Calculated properties

When the NC–Si(μ-CH2)Si–CCH dimer is calculated with GGA-PBE, the ΔE(strain + steric) is 0.96 eV per dimer.
When the Si–Si dimer with NC– on the left atom and –H on the right under +1.5% applied strain is calculated with GGA-PBE, the ΔE(strain + steric) is 0.10 eV per dimer.
When a dimerized surface with H–Si–CH2–Si–F units is calculated with GGA-PBE, the ΔE(strain + steric) is 0.13 eV per dimer and the electron removal energy is 4.76 eV.
We ran GGA-PBE on the H2N–Si(CH2)–Si–NH2 surface dimer and found that its ΔE(strain + steric) is 1.26 eV per dimer and its electron removal energy is 3.47 eV.
When the H–Si–NH–Si–Cl dimer under +1% strain is calculated with GGA-PBE, the ΔE(strain + steric) is 0.09 eV per dimer and the electron removal energy is 4.58 eV.
When HO–Si–O–Si–CCH dimers at +1.5% strain is calculated with GGA-PBE, the ΔE(strain + steric) is -0.09 eV per dimer.
When the bridged dimer structure H3C–Si(NH)–O–Si(O)–OCH3 is calculated with GGA-PBE, the ΔE(strain + steric) is 1.49 eV per dimer and the electron removal energy is 3.74 eV.
We ran GGA-PBE on Br–Si–Si–OH dimers at +1.5% strain and found that its ΔE(strain + steric) is 0.01 eV per dimer and its electron removal energy is 4.93 eV.
When the F-Si(NH)-Si-Br surface dimer is calculated with GGA-PBE, the ΔE(strain + steric) is 0.95 eV per dimer and the electron removal energy is 5.56 eV.
When Br–Si–NH–Si(O)–Br dimers at +0.5% strain is calculated with GGA-PBE, the ΔE(strain + steric) is 1.04 eV per dimer and the electron removal energy is 5.24 eV.
We ran GGA-PBE on F–Si(O)–Si(O)–H dimers at −1% strain and found that its ΔE(strain + steric) is 2.24 eV per dimer and its electron removal energy is 5.80 eV.
When the H2N-Si(O)-Si-H dimer structure (ε = −0.5%) is calculated with GGA-PBE, the ΔE(strain + steric) is 0.83 eV per dimer and the electron removal energy is 3.98 eV.
When the NC–Si(O)–CH2–Si–H dimer is calculated with GGA-PBE, the ΔE(strain + steric) is 1.20 eV per dimer and the electron removal energy is 6.29 eV.
When the +1%-strained H2P–Si–Si(O)–Br dimer configuration is calculated with GGA-PBE, the ΔE(strain + steric) is 0.85 eV per dimer and the electron removal energy is 5.21 eV.
When a surface of HCC–Si(NH)–O–Si–CH3 dimer units strained to ε = −1% is calculated with GGA-PBE, the ΔE(strain + steric) is 1.26 eV per dimer and the electron removal energy is 3.45 eV.
We ran GGA-PBE on H–Si(CH2)–NH–Si(O)–PH2 dimers at −1% strain and found that its ΔE(strain + steric) is 2.63 eV per dimer.